## (102) SrPdAl6 surface (space group P4/mmm)
RPBE results
remark: on (102), next to Al and Sr
dissociative adsorption barrier of gas-phase H2 (RPBE): 0.49 eV
RPBE transition-state energy for H2 dissociation: 0.49 eV
RPBE dissociative adsorption energy of H2 (adjacent fragments): -0.31 eV

## (01-12) LuCuO2 surface (space group R-3m)
RPBE results
remark: on (01−12), next to Lu and O
dissociative adsorption barrier of gas-phase H2 (RPBE): 0.995 eV
RPBE transition-state energy for H2 dissociation: 1.00 eV

## (410) MgCuAs surface (space group Pnma)
RPBE results
remark: on (410), next to Cu
dissociative adsorption barrier of gas-phase H2 (RPBE): 1.04 eV
RPBE transition-state energy for H2 dissociation: 1.04 eV

## (102) PrCuAs2 surface (space group P4/nmm)
RPBE results
remark: on (102), nearest to As and Pr
dissociative adsorption barrier of gas-phase H2 (RPBE): 0.72 eV
RPBE transition-state energy for H2 dissociation: 0.72 eV
RPBE dissociative adsorption energy of H2 (adjacent fragments): 0.18 eV

## Ba2CuZn (space group P63/mmc), (0001) surface
RPBE results
remark: on (0001), next to Ba
dissociative adsorption barrier of gas-phase H2 (RPBE): 0.385 eV
RPBE transition-state energy for H2 dissociation: 0.38 eV

## (0001) Pt3Ag2 surface (space group R-3m)
RPBE results
remark: on (0001), next to Pt
dissociative adsorption barrier of gas-phase H2 (RPBE): 0.41 eV
RPBE transition-state energy for H2 dissociation: 0.41 eV
RPBE dissociative adsorption energy of H2 (adjacent fragments): -0.68 eV

## (0001) PtSnSi surface (space group R-3m)
RPBE results
remark: on (0001), nearest to Pt and Sn
dissociative adsorption barrier of gas-phase H2 (RPBE): 1.18 eV
RPBE transition-state energy for H2 dissociation: 1.18 eV
RPBE dissociative adsorption energy of H2 (adjacent fragments): 0.91 eV

## (110) Mg2Ag3 surface (space group I4/mmm)
RPBE results
remark: on (110), next to Ag and Mg
dissociative adsorption barrier of gas-phase H2 (RPBE): 1.02 eV
RPBE transition-state energy for H2 dissociation: 1.02 eV

## (10-10) Y2Ga7 surface (space group P-3m1)
RPBE results
remark: on (10−10), next to Ga and Y
dissociative adsorption barrier of gas-phase H2 (RPBE): 0.74 eV
RPBE transition-state energy for H2 dissociation: 0.74 eV
RPBE dissociative adsorption energy of H2 (adjacent fragments): 0.37 eV

## LaNi2P2 (space group I4/mmm), (103) surface
RPBE results
remark: on (103), next to La and Ni
dissociative adsorption barrier of gas-phase H2 (RPBE): 0.62 eV
RPBE transition-state energy for H2 dissociation: 0.62 eV

## (010) Sc3GeSe2 surface (space group Immm)
RPBE results
remark: on (010), next to Ge and Sc
dissociative adsorption barrier of gas-phase H2 (RPBE): 0.92 eV
RPBE transition-state energy for H2 dissociation: 0.92 eV
RPBE dissociative adsorption energy of H2 (adjacent fragments): 0.88 eV

## TiNb2C3 (space group Immm), (010) surface
RPBE results
remark: on (010), next to C and Ti
dissociative adsorption barrier of gas-phase H2 (RPBE): 0.807 eV
RPBE transition-state energy for H2 dissociation: 0.81 eV
RPBE dissociative adsorption energy of H2 (adjacent fragments): 0.77 eV

## (100) Hf4BN3 surface (space group Pm-3m)
RPBE results
remark: on the Hf2BN side of (100), next to B and Hf
dissociative adsorption barrier of gas-phase H2 (RPBE): 0.45 eV
RPBE transition-state energy for H2 dissociation: 0.45 eV
RPBE dissociative adsorption energy of H2 (adjacent fragments): 0.23 eV